Computed values

crystal  system  method  remark  average length of the stretching bonds [Å]
a-SiO2 (4.1 OH/nm²)  band of the Si-O stretch of OH bonded to Si (mixed with the bend of OH bonded to Si; motion of the slab's own bonds; the highest in wavenumber of 3 such; one mode per cell) at the reacting site after the step O-H* + SiMe3Cl → O-SiMe3* + HCl, 1.5 nm² cell  PBEsol  one small patch, and a learned potential made the glass; the product may have lower forms  1.602